Compound & Case & Functional & Remark & In 1s XPS binding energy shift (initial-state approximation) referenced to the mean of all In sites in the defect-free film [eV] & Initial-state In 1s core-level shift (CLS) from the same atom's binding energy in the pristine structure [eV] \\
\hline
amorphous In-Ga-Zn-O (In:Ga:Zn = 2:1:2) & In atom (with a share of the trapped electrons; neighbours O at 2.14, 2.20 and 2.27 Å; nearest metal In at 2.84 Å; 3.62 Å from the defect) at interstitial H (charge -1; as a hydroxyl; nearest metals Zn at 2.5 Å, In at 2.7 Å, In at 2.8 Å, In at 3.0 Å and Zn at 3.1 Å) & r²SCAN & not checked against measurements; a learned potential made the glass; metals trap two of the electrons, and in HSE06 such forms are almost never as stable as charge +1; includes a lasting rearrangement of the glass; without the cell's charged background, about 0.2 eV higher per unit of positive charge; with the core hole its sign may differ & 0.48 & 0.34 \\
amorphous indium zinc oxide with an atomic In:Zn ratio of 5:1 & In atom (bonded to 5 O; to 6 O without the defect; 1.81 Å from the defect) at an O vacancy (charge +2; the missing O was bonded to 4 In; nearest metals In at 1.8 Å, In at 2.4 Å, In at 2.9 Å, In at 3.0 Å and Zn at 3.2 Å) & r²SCAN & not checked against measurements; a learned potential made the glass; without the cell's charged background, about 0.2 eV higher per unit of positive charge; with the core hole its sign may differ & 0.06 & 0.22 \\